First-principles data

According to r²SCAN+rVV10, potassium sodium nickel germanide (KNa2NiGe3) (Cmcm) has a current spin polarization P (majority minus minority) of 0.0 %, a square root of the Fermi-surface average of v_F² of 5.71 10⁵ m/s, a minimum plasma energy ħω_p over all directions of 0.48 eV, a ρ × λ of 39.9 10⁻¹⁶ Ω m², a ρλ figure of merit along the optimum axis of 13.7 10⁻¹⁶ Ω m² and a highest plasma frequency ω_p in any direction of 4.53 eV.
According to r²SCAN+rVV10, TlGeI2Cl (Pm) has a formation energy of -0.63 eV per atom.
According to a fit to the RPA's screening (on r²SCAN's bands), BaHI (P4/nmm) has a screening wave vector of 1.20 Å⁻¹.
According to r²SCAN, from the Fermi surface, the Y-Ir compound Y3Ir2 (R-3) has a mean plasma energy ħω_p of 2.06 eV.
According to r2SCAN, Mg3OsH8 (C2) has a density ρ of 4.12 g/cm³ and a cohesive energy of 2.98 eV per atom.
At the Boltzmann equation in PET-MAD, on a structure that the potential relaxed and DFT didn't level, potassium strontium beryllium iodide (K2SrBeI6) (Cmc21) (temperature: 300) shows an off-diagonal fraction κ_OD/κ_L at 300 K (phonon Boltzmann transport, MLFF) of 36 %, a MLIP-BTE ratio of four-phonon to total scattering for heat-conducting modes at T = 300 K of 11 % and a MFP below which phonons contribute 50% of κ_lat at 300 K (ML potential, BTE) of 8.4 nm.
At the r²SCAN+rVV10 level, silver scandium sulfide (AgScS2) (P-3m1) (remark: without LO-TO splitting) shows a maximum zone-center phonon frequency (no LO-TO splitting) of 326 cm^-1.
According to r²SCAN+rVV10, copper disulfide (R-3m) has a formation energy of -0.17 eV per atom.